α-cristobalite SiO2(101) with 4.9 single silanols per nm², Si atom (bonded to 2 Cl, and to O of the surface) of intact adsorbed SiCl2, coverage 0.61 per nm²; r2SCAN on r2SCAN+rVV10 geometries (remark: at best metastable, as a reacted form is lower); ground-state Bader charge of Si: 1.54 e; Bader charge on Si in the core-hole state, including the charge of the hole: 1.50 e; adsorbate's uptake of Bader electrons in response to core ionisation (overstates the charge transfer): 0.24